Computed values

r²SCAN molecular dynamics run on Si(111) with one Si-H bond per outermost atom, of which 7.8 per nm² are converted to Si-F, recoil ejection of SiF from the surface, one run with SiF recoiling as a unit at an initial 7.607 eV along the outward normal, bound to the surface by 3 Si–Si bonds, its Si starting 1.61 Å below the uppermost atom, 1.15 nm² supercell at 0 K finished: max atomic displacement (slab atoms, at the time of SiF escape) = 0.44 Å
r²SCAN-D4//PBE0-D3(BJ) run on gas-phase reaction SiCl3OCH3 → SiHCl3 + HCHO finished: molar enthalpy of reaction at 298 K = 204.6 kJ/mol
optB88-vdW//rev-vdW-DF2 run on WAl₅(101̄2) slab in No. 182, outer planes as cut: Al2/Al2/Al2/AlW at depths of 0.0/0.5/1.0/1.5 Å (remark: not checked against measurements) finished: E_vac − EF = 4.7 eV
optB88-vdW//PBE0-D3(BJ) run on gas-phase reaction BH2OC(CH3)(CHC(CH3)(O)) → BHOC(CH3)(CHC(CH3)(O)) + H (remark: not checked against measurements) finished: molar enthalpy of reaction at 298 K = 247.7 kJ/mol